Calculated properties

Calculations on the W_Ti defect in ZrTi2N3 [I4/mmm, no. 139] (1 of 10 replaced) with PET-MAD-S 1.6 (machine-learned potential) yield a substitutional energy of 4.08 eV.